Computed values

formula & space group & theory & result \\
\hline
orthorhombic V2CrGa & #40 & r2SCAN & absolute value of the nuclear quadrupole coupling constant of gallium 6.45 MHz; frequency of the uppermost Ga NQR line 3.63 MHz \\
tetragonal KNaCa2Bi2 & #99 & r2SCAN+rVV10 & absolute value of the nuclear quadrupole coupling constant of sodium 1.18 MHz; frequency of the uppermost Na NQR line 0.590 MHz; EFG Vzz (Ca) 0.95 ×10²¹ V/m²; Ca quadrupolar asymmetry parameter ηQ 0.38; absolute value of the nuclear quadrupole coupling constant of calcium 0.937 MHz; frequency of the uppermost Ca NQR line 0.198 MHz \\
monoclinic Ca4PdGa & #15 & r2SCAN & absolute value of the nuclear quadrupole coupling constant of gallium 27.4 MHz; frequency of the uppermost Ga NQR line 13.7 MHz \\
Ca2Pd4SbAs3 & P-4m2 & r2SCAN & absolute value of the nuclear quadrupole coupling constant of antimony 225 MHz; frequency of the uppermost Sb NQR line 67.4 MHz \\
orthorhombic Ca2Pd2ZnGa & #72 & r2SCAN & absolute value of the nuclear quadrupole coupling constant of palladium 20.0 MHz; frequency of the uppermost Pd NQR line 5.80 MHz; EFG Vzz (Zn) -1.34 ×10²¹ V/m²; Zn quadrupolar asymmetry parameter ηQ 0.26; absolute value of the nuclear quadrupole coupling constant of zinc 3.94 MHz; frequency of the uppermost Zn NQR line 1.17 MHz \\
trigonal TaVC & #156 & r2SCAN & absolute value of the nuclear quadrupole coupling constant of vanadium 4.15 MHz; frequency of the uppermost V NQR line 0.889 MHz; EFG Vzz (C) 0.10 ×10²¹ V/m²; C quadrupolar asymmetry parameter ηQ 0.00 \\
tetragonal VMn2Co5 & #139 & r2SCAN & absolute value of the nuclear quadrupole coupling constant of manganese 5.14 MHz; frequency of the uppermost Mn NQR line 1.54 MHz \\
CsRbAuSb & P21/m & r2SCAN+rVV10 & absolute value of the nuclear quadrupole coupling constant of rubidium 1.70 MHz; frequency of the uppermost Rb NQR line 0.883 MHz; EFG Vzz (Sb) -14.2 ×10²¹ V/m²; Sb quadrupolar asymmetry parameter ηQ 0.25; absolute value of the nuclear quadrupole coupling constant of antimony 186 MHz; frequency of the uppermost Sb NQR line 55.1 MHz \\
tetragonal ScV2Pd9 & #123 & r2SCAN & absolute value of the nuclear quadrupole coupling constant of vanadium 2.34 MHz; frequency of the uppermost V NQR line 0.501 MHz \\
BaBi2F11 & Ibam & r2SCAN & absolute value of the nuclear quadrupole coupling constant of bismuth 307 MHz; frequency of the uppermost Bi NQR line 51.1 MHz \\
Sc2HfNi4Ge4 & Immm & r2SCAN & absolute value of the nuclear quadrupole coupling constant of hafnium 148 MHz; frequency of the uppermost Hf NQR line 30.3 MHz; EFG Vzz (Ni) -2.46 ×10²¹ V/m²; Ni quadrupolar asymmetry parameter ηQ 0.49; absolute value of the nuclear quadrupole coupling constant of nickel 9.62 MHz; frequency of the uppermost Ni NQR line 5.00 MHz \\
hexagonal HfCo3Si2 & #191 & r2SCAN & absolute value of the nuclear quadrupole coupling constant of cobalt 5.20 MHz; frequency of the uppermost Co NQR line 1.10 MHz; EFG Vzz (Si) -5.03 ×10²¹ V/m²; Si quadrupolar asymmetry parameter ηQ 0.00 \\
tetragonal Nb2Ni9Zn & #123 & r2SCAN & absolute value of the nuclear quadrupole coupling constant of zinc 1.02 MHz; frequency of the uppermost Zn NQR line 0.306 MHz \\
triclinic Pd2Cu2Au5 & #2 & r2SCAN & absolute value of the nuclear quadrupole coupling constant of copper 8.02 MHz; frequency of the uppermost Cu NQR line 4.02 MHz \\
Ni6InBi & P4/mmm & r2SCAN & absolute value of the nuclear quadrupole coupling constant of bismuth 47.5 MHz; frequency of the uppermost Bi NQR line 7.92 MHz \\
monoclinic HfCu2Au8 & #12 & r2SCAN & absolute value of the nuclear quadrupole coupling constant of copper 1.69 MHz; frequency of the uppermost Cu NQR line 0.933 MHz \\